1. Y$_5$Pt$_2$In$_4$ intermetallic (space group Pbam, No. 55): PBEsol, at 300 K with vibrations finite-temperature volume V at room temperature (DFT-PBEsol, vibrations included) 23.87 Å³/atom
2. chalcopyrite CuBS$_2$: PBEsol, at 300 K with vibrations finite-temperature volume V at room temperature (DFT-PBEsol, vibrations included) 13.92 Å³/atom